Simulation summary

[scalar-relativistic CCSD(T)] isolated neutral Ne–Cr atom pair, lowest electronic state found, relative to the separate atoms (remark: not checked against measurements): interatomic potential at 0.4 Å = 1013.8 eV, interatomic potential at 0.45 Å = 712.8 eV, interatomic potential at 0.5 Å = 509.6 eV, interatomic potential at 0.6 Å = 277.4 eV, interatomic potential at 0.7 Å = 164.8 eV, interatomic potential at 0.8 Å = 105.8 eV
[scalar-relativistic MP2] isolated neutral Cr–Ni atom pair, lowest electronic state found, relative to the separate atoms (remark: not checked against measurements): interatomic potential at 1.4 Å = 7.187 eV, interatomic potential at 2 Å = -0.463 eV
[scalar-relativistic CCSD(T)] isolated neutral Y–Ru atom pair, lowest electronic state found, relative to the separate atoms (remark: not checked against measurements): interatomic potential at 0.3 Å = 10323.8 eV, interatomic potential at 0.5 Å = 2509.1 eV, interatomic potential at 0.6 Å = 1404.7 eV, interatomic potential at 0.7 Å = 842.2 eV, interatomic potential at 0.8 Å = 512.1 eV, interatomic potential at 0.9 Å = 306.7 eV
[scalar-relativistic r2SCAN] isolated neutral Ca–Mn atom pair, lowest electronic state found, relative to the separate atoms (remark: not checked against measurements): interatomic potential at 0.5 Å = 962.5 eV, interatomic potential at 0.6 Å = 532.8 eV, interatomic potential at 0.7 Å = 289.0 eV, interatomic potential at 0.8 Å = 166.9 eV, interatomic potential at 0.9 Å = 103.2 eV, interatomic potential at 1 Å = 64.87 eV